Calculated properties

Experiment gives Cu(NO3)2 (phase not stated) a refractive index of 1.709 (at 589 nm, least principal value).
Task: estimate the r²SCAN shifted to the HSE06 gap result for alpha-Cu(NO3)2.
Answer: refractive index at long wavelengths 1.67, electronic permittivity 2.78, refractive index at 589 nm 1.70, birefringence at long wavelengths 0.093, birefringence at 589 nm 0.105 and Abbe number 23

In the lab, RbBeF3 (phase not stated) shows a refractive index of 1.338 (at 589 nm).
Task: estimate the r²SCAN shifted to the HSE06 gap result for orthorhombic RbBeF3 in P212121, no. 19.
Answer: refractive index at long wavelengths 1.36, electronic permittivity 1.85, refractive index at 589 nm 1.37, birefringence at long wavelengths 0.002, birefringence at 589 nm 0.002 and Abbe number 120

Q: What does r²SCAN+rVV10 shifted to the HSE06 gap give for C22H12N2 in P21/c?
A: The refractive index at long wavelengths is 2.16, the electronic permittivity is 4.66, the refractive index at 589 nm is 2.48, the birefringence at long wavelengths is 0.969, the birefringence at 589 nm is 1.436 and the onset of direct absorption at 1 per μm is 2.65 eV.

Task: estimate the r²SCAN+rVV10 shifted to the HSE06 gap result for rhombohedral ordered Mg0.2Cd0.8Se in R3m, no. 160.
Answer: refractive index at long wavelengths 2.40, electronic permittivity 5.75, refractive index at 589 nm 2.65, birefringence at long wavelengths 0.004, birefringence at 589 nm 0.014 and onset of direct absorption at 1 per μm 1.81 eV

Task: estimate the r²SCAN+rVV10 shifted to the HSE06 gap result for monoclinic C10H16O5 in P21, no. 4.
Answer: refractive index at long wavelengths 1.62, electronic permittivity 2.64, refractive index at 589 nm 1.64, birefringence at long wavelengths 0.054, birefringence at 589 nm 0.059 and Abbe number 53

Q: What does r²SCAN shifted to the HSE06 gap give for triclinic GaPuO4(OH)2 in P-1, no. 2?
A: The refractive index at long wavelengths is 2.16, the electronic permittivity is 4.65, the refractive index at 589 nm is 2.26, the birefringence at long wavelengths is 0.452, the birefringence at 589 nm is 0.518 and the Abbe number is 12.

Q: What does r²SCAN+U+rVV10 shifted to the HSE06 gap give for CsScCrCl6 in C2?
A: The refractive index at long wavelengths is 1.66, the electronic permittivity is 2.77, the refractive index at 589 nm is 1.69, the birefringence at long wavelengths is 0.037, the birefringence at 589 nm is 0.043 and the Abbe number is 35.

Q: What does r²SCAN shifted to the HSE06 gap + spin-orbit coupling give for trigonal Cs2KI3 in P-3m1, no. 164?
A: The refractive index at long wavelengths is 1.71, the electronic permittivity is 2.93, the refractive index at 589 nm is 1.75, the birefringence at long wavelengths is 0.006, the birefringence at 589 nm is 0.006 and the Abbe number is 26.

Q: What does r²SCAN+U shifted to the HSE06 gap give for trigonal TlSrUCl6 in P-31c, no. 163?
A: The refractive index at long wavelengths is 1.73, the electronic permittivity is 2.99, the refractive index at 589 nm is 1.77, the birefringence at long wavelengths is 0.029, the birefringence at 589 nm is 0.032 and the Abbe number is 18.

Task: estimate the r²SCAN+rVV10 shifted to the HSE06 gap result for RbBiCu2Cl6 in R-3.
Answer: refractive index at long wavelengths 1.86, electronic permittivity 3.46, refractive index at 589 nm 1.93, birefringence at long wavelengths 0.143, birefringence at 589 nm 0.179 and Abbe number 15

Q: What does r²SCAN+rVV10 shifted to the HSE06 gap give for monoclinic Cs2MgNp2S6 in C2/m, no. 12?
A: The refractive index at long wavelengths is 2.14, the electronic permittivity is 4.57, the refractive index at 589 nm is 2.25, the birefringence at long wavelengths is 0.163, the birefringence at 589 nm is 0.248 and the onset of direct absorption at 1 per μm is 2.57 eV.

Task: estimate the r²SCAN+U+rVV10 shifted to the HSE06 gap result for Pb2MnO2Cl2 in C2/m.
Answer: refractive index at long wavelengths 2.14, electronic permittivity 4.59, refractive index at 589 nm 2.22, birefringence at long wavelengths 0.053, birefringence at 589 nm 0.060 and Abbe number 18